Simulation summary

bare Rh(111) slab, surface Rh atom (bonded to 9 Rh, and to Cl of the adsorbate; level with the adsorbate-free surface's top heavy atom; one of 8 alike) beside reacted PCl3 (split into P (on Rh) and 3 × Cl (on Rh)), areal coverage of 1.01 per square nanometer by r2SCAN ΔSCF on r2SCAN+rVV10 geometries (remark: its lab check passed, but had no case like this; other products may be lower) => Rh 3d5/2 BE (vs. EF, one-point calibration to experiment) 306.88 eV, Rh 3d5/2 CLS relative to the substrate component -0.34 eV, Rh 3d5/2 XPS shift due to initial-state effects, measured from the substrate's own peak -0.40 eV, relaxation contribution to the Rh 3d5/2 chemical shift with respect to the substrate peak 0.06 eV